Calculated properties

[PBEsol] TiMn4Al (F-43m), -4.5% biaxial strain in the (111) plane: reflectance at 589 nm = 64.03 %, refractive index at 193 nm = 0.913
[OFR2] Y4LuP5 (I4/m), +3% biaxial strain in the (001) plane: reflectance at 589 nm = 37.58 %, refractive index at 589 nm = 3.329, extinction coefficient at 589 nm = 1.611, refractive index at 193 nm = 1.689, extinction coefficient at 193 nm = 2.217
[PBEsol] V5Mn3 (P4/mmm): reflectance at 589 nm = 65.08 %, refractive index at 589 nm = 4.548, extinction coefficient at 589 nm = 4.616, refractive index at 193 nm = 0.617, extinction coefficient at 193 nm = 2.464
[LAK] hexagonal pentatitanium trisilicide: reflectance at 589 nm = 57.42 %, refractive index at 589 nm = 3.208, extinction coefficient at 589 nm = 3.525, refractive index at 193 nm = 2.156, extinction coefficient at 193 nm = 2.148